Calculations on the band of the Mo-O stretch of O bonded to Mo and Sn (one mode per cell) at the reacting site after the step MoO2Cl2 → MoO2Cl* + Cl* on adsorbate-free rutile SnO₂(110) (A_cell = 1.3 nm²) with rev-vdW-DF2 (remark: such values missed their lab check in r2SCAN+rVV10; the product may have lower forms) yield a harmonic wavenumber of 769 1/cm.